bulk Ir [Fm-3m], etch reaction Ir(s) + 2 HCl(g) + 3 CO(g) → IrCl2(CO)3(g) + H2(g) by r2SCAN+rVV10 -> overall reaction energy, normalized per atom removed -1.50 eV
beta-Ga₂O₃, boron-for-gallium substitution (BGa), neutral defect, B off-center at the tetrahedral Ga site by HSE06 -> B self-force constant along the softest principal axis 13.1 eV/Å², intermediate principal value of the onsite force-constant tensor Φii of the boron atom 41.8 eV/Å², on-site force constant of B along the stiffest direction 44.5 eV/Å²
P2O5-SiO2 glass with an atomic ratio Si:P of 8:1 (model composition Si₃₂P₄O₇₄), one H2 molecule, closest guest–host pair H···O at 1.98 Å, in one cell's bottleneck, bounded by a ring of 9 Si, 2 P and 11 O and centred 1.42 Å from the nearest atom of the glass without the guest by r2SCAN+rVV10 (remark: not checked against measurements; the glass is a bond-switching model) -> energy barrier for permeation from the gas phase to the highest saddle point on the most favourable path through the glass 0.50 eV, diffusion energy barrier ΔE_diff (top of the easiest pathway through the glass, with the lowest-energy site as zero) 0.63 eV, ΔZPE (permeation barrier) 0.11 eV
rupture of the Si–N bond of Si(NH₂)₃-NH₂ (a model cluster for silicon nitride) by a water molecule with the aid of ethane-1,2-diamine in aqueous solution, with 3 extra explicit water molecules and 1 M etchant, via an associative route by ωB97M-V/SMD//B3LYP-D4 (remark: this method missed its lab check) -> Gibbs free energy of association of the separated reactants into the reactant complex at 25 °C 13.4 kJ/mol, G(TS1) − G(separated reactants) for Si–O bond formation with H transfer at 25 °C 60.7 kJ/mol, G_rel of the 1st intermediate (adduct, T = 25 °C, referenced to separated reactants) 60.6 kJ/mol, G(TS2) − G(separated reactants) for H transfer at 25 °C 60.8 kJ/mol, relative free energy at 25 °C of the adduct formed as the second intermediate, with the sum of the isolated reactants set to zero 8.2 kJ/mol, Gibbs free energy of TS3 (Si-N bond cleavage) relative to the separated reactants at 25 °C 12.2 kJ/mol
amorphous In-Zn oxide (In:Zn = 1:1), Zn atom (neighbours O at 1.97, 1.98, 2.04, 2.06 and 2.15 Å; nearest metal Zn at 2.81 Å; 3.72 Å from the defect) at interstitial H (charge 0; as H on metal; nearest metals Zn at 1.8 Å, Zn at 1.8 Å, In at 3.6 Å, In at 3.6 Å and Zn at 3.6 Å) by LAK on r2SCAN geometries (remark: a learned potential made the glass; the isotropic part lacks core polarization; this form is never the stable one in HSE06) -> ⁶⁷Zn isotropic hyperfine parameter A_iso -6.0 MHz, smallest-magnitude principal value of the ⁶⁷Zn hyperfine tensor -4.7 MHz, principal ⁶⁷Zn hyperfine coupling constant of intermediate magnitude -6.2 MHz, principal value of A(⁶⁷Zn) with the largest magnitude -7.1 MHz
a 6-atom Ru cluster on bare tetragonal W2N(001), of the β-Mo2N type, unreacted with the surface by PBEsol (remark: the same calculation in r2SCAN+rVV10 missed its lab check; a larger cell may hold a lower, longer shape; rests on an intact structure that is metastable against reacting with the surface; the surface is metastable, as it has a lower form; the flat form isn't level) -> energy of the heaped or upright form less the flat-lying form 0.13 eV
HF adsorbed on hydroxylated hexagonal La2O3(0001), with 10.0 OH per nm², coverage 0.83 per nm², intact by ωB97M-V//r2SCAN+rVV10 (remark: not checked against measurements; one of several forms of this termination; the surface is metastable, as it has a lower form; at best metastable, as a reacted form is lower in r2SCAN+rVV10) -> energy of adsorption, negative when adsorption is favorable -0.96 eV
the gas-phase reaction W(O)HF3 → WOF2 + HF by ωB97M(2)//PBE0-D3(BJ) (remark: not checked against measurements) -> Δ‡H at 298 K (one step) 217.5 kJ/mol
loss of H⁻ from GaH₂(OH₂) on gas-phase electron attachment to leave neutral GaH(OH₂) by CCSD(T)//ωB97X-D3(BJ) (remark: not checked against measurements) -> thermochemical threshold at 0 K 1.05 eV
free-standing (0001) film of 6 cation layers cut from layered hexagonal (P63/mmc) AlN, clean slab, indexed to a 3.3 × 3.3 × 4.1 Å bulk cell by one-shot HSE06 on r2SCAN+rVV10 orbitals and geometries (remark: not checked against measurements) -> surface energy (mean of both faces) 0.89 J m⁻², energy relative to bulk wurtzite (P63mc) 400.0 meV per cation, energy of the crystal that it was cut from relative to the bulk wurtzite (P63mc) phase 227.3 meV per cation
gas-phase reaction Mn(mmp)2 → Mn(mmp) + mmp, mmp: 1-methoxy-2-methyl-2-propoxo by r2SCAN-D4//PBE0-D3(BJ) (remark: not checked against measurements) -> bond dissociation enthalpy at 298 K 392.8 kJ/mol
hydrogenated amorphous carbon with 36 atomic percent hydrogen (simulated as C₉₆H₅₄), one H2O molecule, at one cell's bottleneck, in a ring of 21 C atoms, centred 1.31 Å from the nearest atom of the undisturbed glass, closest contact H to C 1.73 Å, at the transition state by r2SCAN+rVV10 (remark: the glass is a bond-switching model; for the intact gas, which may also react with the glass) -> 7th highest harmonic vibrational wavenumber of the guest in the rigid glass 240 cm^-1, 8th highest harmonic vibrational wavenumber of the guest in the rigid glass 170 cm^-1
RuAl [#221], tin diffusion via vacancies, Ru-substitutional, in a pair with V_Ru, rich limits at Δμi = 0 or zero vacancy formation energy, whichever is reached first, without other compounds by optB86b-vdW on r2SCAN geometries (remark: the same calculation in r2SCAN missed its lab check; may not be converged with the cell's size; an upper bound; diffusion in real samples may be far faster) -> Ea for diffusion, equilibrium cv, Ru-rich 3.84 eV, Ea for diffusion, equilibrium cv, Al-rich 2.58 eV
twin boundary on the (415̄3) plane of hcp Ru by r2SCAN + Landauer transport (remark: this method missed its lab check) -> specific resistance 0.655 fΩ m², electron reflection coefficient R (mean) 50.6 %, Landauer G/A 0.7717 ×10¹⁵ S/m²
MoCl₅(g) + 13/2 SiH₂I₂(g) → MoSi₂(s) + 5/4 SiCl₄(g) + 13/4 SiI₄(g) + 13/2 H₂(g) by RPBE//rev-vdW-DF2 (remark: this method missed its lab check, putting depositions too far uphill) -> reaction energy from total electronic energies -3.92 eV, reaction Gibbs energy at 200 °C with all gaseous species at partial pressures of 1 bar -5.05 eV, reaction Gibbs energy at 300 °C with all gaseous species at partial pressures of 1 bar -5.24 eV, reaction Gibbs energy at 400 °C with all gaseous species at partial pressures of 1 bar -5.45 eV
aqueous-phase Si–O bond scission by F⁻ in the SiF₃-OGe(OH)₃ model cluster for the oxide of SiGe, with 3 extra explicit water molecules and 1 M etchant, via an associative route by ωB97M-V/C-PCM//B3LYP-D4 (remark: this method missed its lab check) -> Gibbs free energy barrier at 25 °C (largest rise from the reactants or any preceding minimum) 49.8 kJ/mol, log10 k (Eyring, per bond, k in s⁻¹, 25 °C, 1 M etchant) 4.1
interstitial C in the coincidence interface between Ta-terminated WC-type TaN(0001) and Si-terminated CoSi₂(111), one impurity atom per 0.86 nm², near-coincidence match of 7:12 surface cells, in-plane rotation 10.9°, misfit accommodated by straining TaN -2.2% and -2.2% by r²SCAN (remark: this method missed its lab check; an idealized interface, with no sites tried inside the TaN; the conductor would break within itself first) -> Rice-Wang change in cleavage work per impurity atom (negative when embrittling), impurity left on the TaN side of the cleaved interface -0.87 eV, change in ideal work of separation per unit area on solute segregation, solute remaining on the TaN surface -0.16 J m⁻²
monoclinic HfO2 [P21/c], Si on Hf's site next to a vacancy of O, charge -1, spin 1/2, on the O site with 3 Hf at a mean 2.08 Å, about C1 symmetry, nucleus: Hf with 7 O at 2.03 to 2.25 Å, 3.41 Å from the atom with the most spin by HSE06 (remark: the isotropic part lacks core polarization) -> isotropic hyperfine coupling constant of ¹⁷⁷Hf 17.4 MHz, axial part (A∥ − A_iso)/2 of the ¹⁷⁷Hf hyperfine tensor 0.85 MHz
In-doped polar orthorhombic Hf₀.₅Zr₀.₅O₂ (Pca2₁) with In on 18.8% of cation sites and charge-compensating vacancies on 4.69% of O sites, unstressed, a single quasi-random Hf₁₃Zr₁₃In₆O₆₁ supercell, uniform P reversal in which polar and spacer layers trade places by r²SCAN (remark: the same calculation in r2SCAN+rVV10 missed its lab check; the polar phase is strongly distorted; a more distorted form of the stress-free polar phase is lower; real films switch at far lower fields) -> intrinsic coercive field from max. dE/dP along the path, forward switching 10.9 MV/cm, homogeneous-switching coercive field from the path's steepest slope, backward 7.2 MV/cm
wurtzite GaN [P63mc], interstitial W, net spin 0 μB at charge +4 and 1 μB at charge +3, in a metastable form at charge +4 by r²SCAN (remark: from an extrapolated curve; such barriers missed their lab check, and real ones can be far lower) -> classical barrier to electron trapping by the defect in charge state +4, from configuration-coordinate curves 1.04 eV
amorphous-phase InGaZnO₄, O atom (bonded to 1 In, 1 Ga and 2 Zn; to 1 In, 1 Ga and 1 Zn without the defect; 3.15 Å from the defect) at interstitial H (charge -1; as a hydroxyl; nearest metals Zn at 2.2 Å, Ga at 2.4 Å, Ga at 2.6 Å, In at 2.7 Å and Ga at 3.1 Å) by LAK on r2SCAN geometries (remark: such values missed their lab check; a learned potential made the glass; the structure isn't a minimum in HSE06; metals trap two of the electrons, and in HSE06 such forms are almost never as stable as charge +1; includes a lasting rearrangement of the glass; the sign means little, as η is near 1) -> ¹⁷O QCC (C_Q) -2.61 MHz
4H-SiC, boron in an interstitial position (Bᵢ), total magnetization (μB): 0 for q = +3, 1 for q = +2, metastable minimum for q = +2 by r2SCAN + one-dimensional multiphonon theory with HSE06 coupling (remark: one vibration describes it poorly; from an extrapolated curve; near or past the s-wave limit, so it only shows fast capture; such values missed their lab check badly, and real capture can be far faster) -> electron-capture cross section of the +3 charge state at 300 K, direct multiphonon process 4.9e-13 cm²
gas-phase dissociative ionization e⁻ + SiCpMe3 → SiMe3⁺ + Cp + 2 e⁻ by B2GP-PLYP-D3(BJ)//ωB97X-D3(BJ) (remark: not checked against measurements) -> thermochemical threshold at 0 K 9.42 eV
gas-phase ligand exchange between AlH(CH₃)₂ and SiH₂I₂ to form Al(CH₃)₂I and SiH₃I by PBE0-D3(BJ)//ωB97X-D3(BJ) (remark: not checked against measurements) -> enthalpic barrier at 298 K from infinitely separated reactants along the singlet reaction path -18.3 kJ/mol